Computed values

PET-MAD-S 1.6 (machine-learned potential) predicts that TaNbS2F4 (P4/mmm) (SL with (m, n) = (1, 1)) has a G_Hill of 42.45 GPa, an E_Hill of 112.6 GPa, a c11 of 254.1 GPa, a c12 of 26.34 GPa, a c13 of 18.16 GPa and a c33 of 343.5 GPa.
DFT-PBEsol predicts that RuCo4 (C2/m) has an average bond length from Ru to its 12 closest atoms of 2.512 Å.
DFT (LDA) predicts that a sheet of Ga2SeS (two layers, turned 180°, S over a hollow) (remark: doubtful) has a CBM depth below vacuum of 3.93 eV.
DFT-PBE gives MoWRu4Co2 (P-6m2) (SL with (m, n) = (2, 2)) a volume of 13.7 Å³/atom.
revPBE+D3(BJ) predicts that Na2MgGeO4 (C2/m) has an average electron effective mass of 0.36 m₀.
PBE+D3 predicts that KNaLi2Cl2I2 (R3m) (SL with (m, n) = (1, 1)) has a ΔHf of -1.80 eV per atom.
hybrid DFT (HSE06) gives GaBNAs (P3m1) a theoretical VBM–CBM gap of 0.39 eV.
DFT (LDA) predicts that ordered CsI0.5Br0.5 (P4/mmm) (SL with (m, n) = (1, 1)) has an average electron effective mass of 0.29 m₀.
DFT (LDA) predicts that In4Al2PNSb4 (P-4m2) (SL with (m, n) = (1, 1)) has a N(E) within ~0.4 eV of EF of 0.136 states/eV per atom.
DFT-PBEsol predicts that La6LuSc (Pmm2) (2 + 2 superlattice) has a N(E) within ~0.4 eV of EF of 1.608 states/eV per atom.
SCC-DFTB (tight binding) predicts that a freestanding sheet of silicon (Si) (two monolayers in the same orientation, silicon above silicon) has a N(E) within ~0.2 eV of EF of 0.090 states/eV per atom.
DFT (r2SCAN) predicts that alpha-ZrSi (Pnma) (remark: doubtful: the average over energy may be far from the value at the Fermi level itself, and can even change the other way) has a N(E) within ~0.4 eV of EF of 0.278 states/eV per atom.
DFT-PBE predicts that NbMoCr2Al2C2 (P3m1) (2 + 2 superlattice) (remark: doubtful: it includes the strain energy of another functional's geometry) has a ΔHf of -0.21 eV per atom.
SevenNet-l3i5 (machine-learned potential) gives Zn2AlInP2S2 (R3m) (1 + 1 superlattice) a B0 of 64 GPa.
DFT (r2SCAN) predicts that Ta2W2GeSi7 (Pm) (SL with (m, n) = (2, 2)) has a volume of 14.2 Å³/atom.
rev-vdW-DF2 predicts that a freestanding sheet of germanium selenide (GeSe) (bilayer, 180° twist, Ge above a hollow site) (remark: doubtful) has a CBM depth below vacuum of 4.71 eV.
rSCAN gives CoNiGeSi (Pmm2) a N(E) within ~0.4 eV of EF of 0.510 states/eV per atom.
MACE-MPA-0 (machine-learned potential) gives HfZr2MoC4 (Cm) an ω_max(Γ) of the simulation cell of 587.9 cm-1.
rev-vdW-DF2 gives TaWSe2S2 (P-6m2) (2 + 2 superlattice) a crystal density of 8.155 g/cm^3, an average distance from each atom to its closest neighbor of 2.511 Å, a unit-cell parameter a of 3.310 Å, a lattice parameter c of 12.59 Å, an average bond length from S to its 3 closest atoms of 2.474 Å and an average bond length from Se to its 3 closest atoms of 2.547 Å.
DFT-PBEsol gives ordered In0.5Ga0.5Sb (C222) a volume of 24.7 Å³/atom.
GFN1-xTB (tight binding) gives TiMoSe2S2 (P-6m2) (SL with (m, n) = (2, 2)) (remark: doubtful: it relaxed to a cell whose proportions differ from the given one's by over 8%) a theoretical VBM–CBM gap of 0.00 eV.
DFT-PBE gives Bi2AlRuO6 (R3) (SL with (m, n) = (1, 1)) a ΔHf of -1.46 eV per atom.
DFT (r2SCAN) gives Ni (Fm-3m) a magnetic moment per atom of 0.73 μ_B/atom. In experiments on it, the saturation moment per atom is 0.61 μB (fcc).
rSCAN predicts that a sheet of MnBi2Te4 has a CBM depth below vacuum of 3.97 eV.
PBE+D3 gives a freestanding sheet of indium monoselenide (InSe) (180°-twisted bilayer, Se-on-In stacking) a theoretical VBM–CBM gap of 1.03 eV.
DFT-PBE predicts that CdZnO2 (P4/mmm) (remark: doubtful) has a N(E) within ~0.4 eV of EF of 0.037 states/eV per atom.
HSE06@PBE predicts that a freestanding sheet of InGaSeTe (two stacked monolayers, same orientation, selenium over hollow sites) (remark: doubtful) has an ionization potential (IP) of 5.11 eV.
DFT-PBEsol predicts that LuScPBi (P2_1/m) (SL with (m, n) = (2, 2)) has a N(E) within ~0.4 eV of EF of 0.446 states/eV per atom.
r²SCAN+D3(BJ) predicts that a freestanding sheet of germanium diselenide (GeSe2) (2L, θ = 180°, Se atop Se) has an interlayer binding energy Eb of the two sheets of 0.187 J/m^2.
EAM (force field) predicts that CoPdNi2 (P2/m) has a G_Hill of 59.59 GPa, an E_Hill of 159.1 GPa and an ω_max(Γ) of the simulation cell of 293.4 cm-1.
DFT-PBE gives a freestanding sheet of VPO3 (2L, θ = 180°, O atop O) (remark: doubtful: the run may have ended in a false, metastable or unconverged electronic or spin state) an E_vac − EF of 4.57 eV.
GW (G₀W₀@PBEsol) gives magnesium phosphide (Mg3P2) (P-3m1) a theoretical VBM–CBM gap of 1.75 eV. Experiment gives Mg3P2 (Ia-3) a band gap of 1.6 eV (approximate value).